DFT results

TlBi2 (P6/mmm); PBEsol; logarithmically averaged phonon energy ħω_log including SOC: 4.1 meV; London magnetic penetration depth of the defect-free crystal with spin-orbit coupling (SOC): 50 nm; coherence length ξ of the defect-free superconductor with spin-orbit interaction: 76 nm; Fermi-surface variation of the superconducting energy gap Δ, spin-orbit interaction included: 29 %; λ × mean-squared phonon energy with spin-orbit interaction: 43 meV²